Simulation summary

1. Ba1 Mg1 O8 Si2 Sr2 [No. 164], neutral vacancy on the O sublattice (VO): r2SCAN with the RPA's correction RPA-corrected E_vac (most electronegative element) 5.99 eV
2. rock-salt ZrC, neutral vacancy on the C sublattice (VC): r2SCAN with the RPA's correction RPA-corrected E_vac (most electronegative element) 1.29 eV